Simulation summary

We ran r2SCAN meta-GGA on Y2HfO5 (C2/c) and found that its m<sub>e</sub>* (DOS) is 5.7 m_0, its conduction-band effective DOS at room temperature is 3.4e+20 per cm³, its energy separation to the next conduction band is 0.29 eV, its hole effective mass m<sub>h</sub>* is 2.8 m_0, its hole density-of-states effective mass is 6.1 m_0 and its effective density of states for holes at room temperature is 3.8e+20 per cm³.